DFT results

Within PBEsol+SOC, Ru3CoAl4 [I4/mmm] is found to have a calculated band-gap energy of 0.00 eV.

Within DFT (PBEsol), GaInZn [No. 2] is found to have a calculated band-gap energy of 0.00 eV.

Within HSE06 hybrid DFT, a 2D sheet of Mo2S3Te [No. 26] (1-layer) is found to have a calculated band-gap energy of 1.90 eV.

the (001) Br4Cl2IrK2 surface [No. 12] (t_film = 11.7 Å) was studied in HSE06 hybrid DFT (remark: doubtful), where its calculated band-gap energy equals 1.05 eV.

Within TPSSh, bismuth indate (BiInO3) [No. 33] is found to have a calculated band-gap energy of 3.80 eV.

Within HSE12+SOC, the (100) face of niobium oxide arsenate (NbAsO5) [No. 85] (t_film = 9.9 Å) is found to have a calculated band-gap energy of 4.38 eV.

Al3Cu2 [No. 164] was studied in DFT (PBEsol), where its calculated band-gap energy equals 0.00 eV.

Within DFT (PBEsol), Al3C4GaLu4 [No. 8] is found to have a calculated band-gap energy of 0.00 eV.

A film with its surfaces parallel to the (001) planes of Ir2Y5 (approximately 7 Å thick, with Cu on the outermost Ir sites) was studied in HSE06 hybrid DFT, where its calculated band-gap energy equals 0.00 eV.

Within r2SCAN meta-GGA, the (110) Ba3N2OZn surface [No. 123] (t_film = 11.5 Å) is found to have a calculated band-gap energy of 0.69 eV.

AlBa2CaGaP4 [No. 8] was studied in HSE06 hybrid DFT, where its calculated band-gap energy equals 1.01 eV.

the (010) F7SrTa surface [No. 11] (t_film = 14.4 Å) was studied in HSE06 hybrid DFT, where its calculated band-gap energy equals 7.55 eV.

the (001) body-centered cubic tantalum metal surface (t_film = 11.5 Å) was studied in HSEsol, where its calculated band-gap energy equals 0.00 eV. In the lab, bulk Ta (Im-3m) shows a band gap of 0 eV (a metal, no gap).

Within r2SCAN meta-GGA, N2TeU2 [No. 139] is found to have a calculated band-gap energy of 0.00 eV.

Within DFT (PBEsol), Al4CoCu2Pt [No. 139] is found to have a calculated band-gap energy of 0.00 eV.

the (10-10) NiSiTi surface [No. 189] (t_film = 10.5 Å) was studied in HSE06 hybrid DFT, where its calculated band-gap energy equals 0.00 eV.

Within PBE0@PBE, the (001) monoclinic magnesium tungsten oxide surface (t_film = 9.9 Å) is found to have a calculated band-gap energy of 5.74 eV. As measured, bulk MgWO4 (wolframite, P2/c) has a band gap of 4.06 eV (direct, optical absorption).

Within HSE06 hybrid DFT, the (100) surface of Ti2Nb5Mo [I4/mmm] (6.8 Å film) is found to have a calculated band-gap energy of 0.00 eV.

Within HSE06+D3, a sheet of Te2O3F2 [P-1] (1 layer) is found to have a calculated band-gap energy of 4.89 eV.

A film with its surfaces parallel to the (101) planes of CuIn4Ni (film thickness ~7 Å, {111}-oriented with respect to the parent cubic axes, Al in place of the outermost In) was studied in rev-vdW-DF2, where its calculated band-gap energy equals 0.00 eV.

A 2D sheet of SnTe4Zr [No. 36] (1-layer) was studied in HSE12, where its calculated band-gap energy equals 1.44 eV.

A sheet of W4SnS10 [Cm] (1 layer) was studied in HISS, where its calculated band-gap energy equals 0.26 eV.

CaNiSi3 [No. 107] was studied in HSE12s, where its calculated band-gap energy equals 0.00 eV.

MgSnZr2 [No. 139] was studied in MS1, where its calculated band-gap energy equals 0.00 eV.